First-principles data

According to r2SCAN ΔSCF on r2SCAN+rVV10 geometries, an F atom (bonded to C; one of 6 alike) of intact adsorbed hexafluorobutadiene on bare Si(100), with buckled dimers (p(2×2)) (coverage 0.85 per nm²) (remark: not checked against measurements) has a F 1s core-electron binding energy shift (ΔCEBE) from F attached to C by a bond of 1.31 Å in gaseous C4F6 of -3.65 eV, an initial-state part of the F 1s shift (relative to F bonded to C in gaseous C4F6, 1.31 Å from its heavy neighbour) of -1.65 eV and a final-state (screening) part of the F 1s shift (relative to F bonded to C in gaseous C4F6, 1.31 Å from its heavy neighbour) of -2.00 eV.
According to r2SCAN on HSE06 geometries, copper incorporated on the gallium sublattice (Cu_Ga) in hexagonal GaN (charge 0, spin 1, about Cs symmetry, nucleus: Ga with 4 N at 1.94 to 1.96 Å, 3.23 Å from the atom with the most spin) has a N↑ − N↓ in the atom's Voronoi cell of 0.002 electrons.